{"compound": "PbLa2Se4", "space_group": "I-42d, tetragonal", "method": "HSEsol", "calculated band gap Eg [eV]": 2.37, "experiment": "PbLa2Se4 (I-43d): band gap = 1.26 eV (p-type)"}